We ran ωB97X-D3(BJ) on gaseous WH6⁺ (doublet, rearranged, cation of: tungsten hexahydride) and found that its minimum interatomic separation between W and H is 1.683 Å.